Simulation summary

* UFe2Si2 [I4/mmm]: DFT (PBEsol) average volume per atom 13.9 A^3/atom
* Ge2BiTaO6 [P1]: rev-vdW-DF2 (remark: doubtful: the cells may differ in a second way, such as a distortion that only some of them made, so their differences needn't come from the stated change) average volume per atom 16.7 A^3/atom
* tetragonal Li₃UO₄ [I4/mmm]: MACE-MPA-0 (machine-learned potential) average volume per atom 10.8 A^3/atom
* monoclinic Li₃AcAsP [C2/m]: r²SCAN+D3(BJ)-ATM average volume per atom 19.5 A^3/atom